Calculated properties

compound	space group	functional	remark	result
RhLaAs	I4₁md	r2SCAN	-	real relative permittivity (n² − k²) at 633 nm 3.1; imaginary dielectric function ε_2(633 nm) 22
BiMnRb	P4/nmm	r2SCAN+rVV10	-	magnitude of the Mn quadrupole coupling constant 10.5 MHz; highest nuclear quadrupole resonance frequency of manganese 3.14 MHz; zz component of the Bi electric-field-gradient tensor in its principal axis system 1.25 ×10²¹ V/m²; asymmetry parameter of the electric field gradient at Bi 0.00; magnitude of the Bi quadrupole coupling constant 12.7 MHz; highest nuclear quadrupole resonance frequency of bismuth 2.12 MHz
InAsO₄·H₂O	P1̄	r2SCAN	-	splitting of the top two valence bands 0.35 eV
Pt₇Ni₅	Cmmm	r2SCAN	-	magnetization M 0.6 μB/atom
SrMoO₃(HAsO₄)·H₂O	C2/c	r2SCAN	-	H–O nearest-neighbor distance 0.97 Å; As–O nearest-neighbor distance 1.67 Å; Mo–O nearest-neighbor distance 1.73 Å; Sr–O nearest-neighbor distance 2.46 Å
AgTe₂S₄	C2/m	r2SCAN+rVV10	-	average volume per atom 26 A^3/atom
SnZn₄Au₂	P4₂/mnm	r2SCAN	-	width of the photon-energy range with hyperbolic dispersion 0.00 eV; mean interband ε″ (800–2500 nm) 83
PtIr₂Mo₂B₅	Imm2	r2SCAN	metallic, and in good metals electrons carry most of the heat	ratio of bulk to shear moduli (K/G) 1.89; v_l 6.28 km/s; sound velocity v_T (shear mode) 3.50 km/s; average acoustic velocity 3.89 km/s; Debye temp. 525 K; κ_L,min 1.5 W m⁻¹ K⁻¹
Ca2SnS4	Ama2	r2SCAN+rVV10	-	enthalpy of formation -1.6 eV/atom
InAu₆	P4/mmm	r2SCAN	-	real relative permittivity (n² − k²) at 633 nm -17; imaginary dielectric function ε_2(633 nm) 6.8
RuNi₂Sc₅	I4/mcm	r2SCAN	-	zz component of the Ni electric-field-gradient tensor in its principal axis system 3.93 ×10²¹ V/m²; asymmetry parameter of the electric field gradient at Ni 0.35; magnitude of the Ni quadrupole coupling constant 15.4 MHz; highest nuclear quadrupole resonance frequency of nickel 7.85 MHz; zz component of the Ru electric-field-gradient tensor in its principal axis system -8.67 ×10²¹ V/m²; asymmetry parameter of the electric field gradient at Ru 0.00
PdV₆Sb	Pm3̄	r2SCAN	-	calculated band gap including spin-orbit coupling 0.00 eV
KC6OF5·2H2O	C2/c	r2SCAN+rVV10	-	convex hull distance ΔE_hull 336 meV per atom; atomization energy per atom 4.72 eV/atom; crystallographic density D_x 2.06 g/cm³
Na₄OIBr	I4mm	r2SCAN	-	electron effective mass for density of states calculations 0.32 m_0; N_c at room temperature 4.6e+18 cm^-3; ΔE to next CB 1.83 eV; hole eff. mass 6.3 m_0; m_h* (DOS) 10 m_0; 300 K effective density of valence-band states N_V 8.5e+20 cm^-3
Rb2KInBr4	P2/m	r2SCAN+rVV10	-	average Bader volume of Rb 29.3 Å^3; average Bader volume of K 22.3 Å^3; average Bader volume of In 32.8 Å^3; average Bader volume of Br 46.4 Å^3
MoMn₂Ba₃O₉	P3̄m1	r2SCAN+U	-	enthalpy of formation -2.6 eV/atom
Ni₂NbTe₂Se	P2₁/m	r2SCAN+rVV10	-	perceptual lightness L* 72; a* value -1; CIELAB b* -2; chroma C* 2
Pd₃Ca₃Ge	Cmcm	r2SCAN	-	density of states at the Fermi level 0.57 per eV per atom
IrCoSi	Pnma	r2SCAN	-	density of states at the Fermi level 0.47 per eV per atom
W₆Ti₇O₃₀	P1	r2SCAN+U	-	shear modulus G 63.6 GPa; elastic modulus 155 GPa; Poisson's ratio 0.22; crystallographic density D_x 6.03 g/cm³; B 91.7 GPa; A_U 0.18
Y2Ru5SiB2	P4/mbm	r2SCAN	-	Ru–B nearest-neighbor distance 2.25 Å; Ru–Si nearest-neighbor distance 2.60 Å; Y–B nearest-neighbor distance 2.69 Å
PtMoTi₃	Cmcm	r2SCAN	-	bulk elastic modulus 180 GPa
AlAu₂Cu₄	Cmmm	r2SCAN	metallic, and in good metals electrons carry most of the heat	ratio of bulk to shear moduli (K/G) 3.34; v_l 4.12 km/s; sound velocity v_T (shear mode) 1.91 km/s; average acoustic velocity 2.15 km/s; Debye temp. 264 K; κ_L,min 0.75 W m⁻¹ K⁻¹
Sn3(AsO4)F3	R3	r2SCAN	-	bulk elastic modulus 15 GPa